First-principles data

Compound & Symmetry & Case & Method & Remark & Result \\
\hline
alpha-quartz SiO$_{2}$ & P3$_{2}$21 & F$_{O}$–Vac$_{Si}$, charge +1, C1 symmetry, local vibrational mode: the 2nd highest of 2 found about its light atoms, mainly a stretch of Si-F, in a phonon gap & PBEsol at r2SCAN's lattice & its lab check passed, but had no case like this; further local modes may be missing & harmonic wavenumber (72-site cell, one k-point) 937 cm-1 \\
surface reaction Ta(NH$_{3}$)Cl$_{2}$(a) → Ta(NH$_{3}$)Cl(a) + Cl(a) on the N termination of ε-TaN(10$\bar{1}$1) & - & - & RPBE//rev-vdW-DF2 & this method puts whole depositions too far uphill & reaction energy (each species adsorbed separately) -0.38 eV \\
a regular Si-O bond near the interface of amorphous SiO2 on amorphous InGaZnO4 (model 2) & - & 0.8 Å into the amorphous SiO2 from interface 2, total charge 0, reaction: Si-O + H2 → Si-H + H-O & RPBE & one path at one site in one model; more than one step, with one saddle converged; no saddle lies above both ends; not checked against measurements & forward barrier 0.94 eV; reverse barrier 0.00 eV \\
C$_{6}$H$_{6}$/W(110) & - & - & r2SCAN+rVV10//rev-vdW-DF2 & the same calculation in rev-vdW-DF2 missed its lab check on binding energies & harmonic free energy of adsorption at 10 Pa (200 °C) -1.77 eV; harmonic free energy of adsorption at 10 Pa (300 °C) -1.51 eV; harmonic free energy of adsorption at 10 Pa (400 °C) -1.25 eV \\
amorphous InGaZnO4 of low density (4.75 g/cm³) & - & O atom (bonded to 2 In, 1 Ga and 1 Zn at 1.89 to 2.40 Å), defect-free, quenched sample 1 & r2SCAN with semicore states & such values missed their lab check; a learned potential made the glass & quadrupole coupling C_Q of ¹⁷O -2.91 MHz \\
gaseous TaF(OH) & - & name: fluoro(hydroxo)tantalum & ωB97X-D3(BJ) & a ground state's spin is unsure & Hirshfeld charge on the Ta atom 0.43 e; Hirshfeld charge on the F atom -0.27 e; Hirshfeld charge on the hydroxo ligand -0.16 e; Hirshfeld spin population on the Ta atom 2.97; Hirshfeld spin population on the F atom 0.01; Hirshfeld spin population on the hydroxo ligand 0.02 \\
amorphous form of In$_{2}$O$_{3}$ & - & In atom (bonded to 5 O at 2.08 to 2.23 Å) (the higher in coupling of 2 such), pristine, quenched model 2 & DFT (r2SCAN) & such values missed their lab check, which had only other elements; a learned potential made the glass & quadrupole coupling C_Q of ¹¹⁵In -138 MHz; field-gradient asymmetry η 0.62 \\
amorphous Si$_{3}$N$_{4}$ surface with 4.3 NH$_{2}$ nm⁻² and 4.3 NH nm⁻² & - & MoCl5 adsorbed on a full inhibitor layer of benzotriazole (bound by benzotriazole + NH2* → C6H4N3* + NH3; 3.4 per nm²), less one molecule per cell,, 1.16 nm² supercell, gas pressure 10 Pa & transition-state theory on r2SCAN+rVV10 & not checked against measurements; one patch of a glass that a learned potential made; the slab has a lower form; with estimated vibrations & log10 of the equilibrium fractional coverage by the intact molecule, ignoring reactions (400 °C) -6.0 \\